Computed values

wurtzite gallium nitride [P63mc], substitutional magnesium impurity at the gallium site paired with a substitutional fluorine impurity at the nitrogen site, charge 0, spin 1/2, about C1 symmetry, nucleus: Ga with 3 N at 1.95 to 1.96 Å, with the most spin by DD-PBE0 on HSE06 geometries (remark: this charge is never the stable one; the isotropic part lacks core polarization) => isotropic hyperfine parameter a(⁶⁹Ga) 2005 MHz, Ga-69 dipolar hyperfine constant A_dip (A∥ = A_iso + 2A_dip) 89.5 MHz